{"compound": "rhombohedral Al4P3As", "space_group": "R3m, rhombohedral", "system": "uniaxially strained by +1% along [11-20]", "method": "WC", "computed band gap [eV]": 1.08}